compound	method	largest component of the Pockels tensor [pm/V]	maximum electro-optic figure of merit n³r [pm/V]	maximum n³r/ε with ε along the applied field [pm/V]
wurtzite-stannite Ag₂ZnGeS₄	r2SCAN meta-GGA	3.83	64.3	6.98